DFT results

- NiPd$_2$ in P$\bar{3}$m1, no. 164, (01$\bar{1}$1) slab: r²SCAN+rVV10 surface energy γ 1.91 J/m^2
- Sm2CrNiSi4 in Pmmn, (101) surface: DFT (r2SCAN) surface energy γ 1.61 J/m^2
- VWFe6 in P-6m2, (10-11) surface: DFT (r2SCAN) surface energy γ 2.56 J/m^2
- κ-Fe$_3$AlC, (310) slab: DFT (PBEsol) surface energy γ 2.75 J/m^2
- Rh$_2$S$_3$ (rhodium(III) sulfide) in R$\bar{3}$c, no. 167, (01$\bar{1}$2) slab: DFT (r2SCAN) surface energy γ 0.84 J/m^2
- Co$_3$Ni$_4$Pt in P4/mmm, no. 123, (001) slab: DFT (r2SCAN) surface energy γ 2.25 J/m^2
- Cu$_2$O$_3$ (copper(III) oxide) in Fdd2, no. 43, (310) slab: DFT (r2SCAN) surface energy γ 0.96 J/m^2
- NiPo (nickel polonide) in P4/nmm, no. 129, (001) slab, no spin: r²SCAN+rVV10 surface energy γ 0.31 J/m^2
- HoRuB$_2$ in Pnma, no. 62, (112) slab: DFT (r2SCAN) surface energy γ 2.19 J/m^2
- FeInO$_3$ in Pna2$_1$, no. 33, (001) slab: DFT (r2SCAN) (remark: may be polar) surface energy γ 1.21 J/m^2
- LaMoN$_3$ in Cm, no. 8, (110) slab: DFT (r2SCAN) (remark: may be polar) surface energy γ 1.20 J/m^2
- SrLa$_3$Y$_3$HfO$_{12}$ in P1, no. 1, (110) slab: DFT (r2SCAN) surface energy γ 1.27 J/m^2
- Sm$_2$MoMn$_3$Ge$_4$ in Pm, no. 6, (11$\bar{1}$) slab: DFT (r2SCAN) surface energy γ 0.96 J/m^2
- antifluorite beryllium carbide, (111) slab: r²SCAN+rVV10 surface energy γ 1.74 J/m^2
- NbV$_5$In$_2$ in P$\bar{4}$m2, no. 115, (112) slab: DFT (r2SCAN) surface energy γ 1.92 J/m^2
- MgVMo3N6 in P6322, (11-22) surface: DFT (PBEsol) surface energy γ 2.30 J/m^2
- HfMnSi in Pnma, (201) surface: DFT (r2SCAN) surface energy γ 2.37 J/m^2
- Mn$_3$FeB$_2$ in Fmm2, no. 42, (010) slab: DFT (r2SCAN) surface energy γ 2.45 J/m^2
- K$_2$Mn$_7$Fe$_4$O$_{20}$(OH)$_2$ in C2/m, no. 12, (203) slab: r²SCAN+U surface energy γ 1.00 J/m^2
- In7P5S3 in R3m, (21-31) surface: r²SCAN+rVV10 surface energy γ 0.81 J/m^2
- V12Cu3Ga4AlN4 in R3, (3-1-21) surface: DFT (PBEsol) surface energy γ 2.74 J/m^2
- D024 HfPt3 in P63/mmc, (0001) surface: DFT (r2SCAN) surface energy γ 1.97 J/m^2
- LiAl(SeO4)2 in C2/m, (10-1) surface: DFT (r2SCAN) surface energy γ 0.43 J/m^2
- InSn$_3$Sb in R$\bar{3}$m, no. 166, (10$\bar{1}$4) slab: r²SCAN+rVV10 surface energy γ 0.73 J/m^2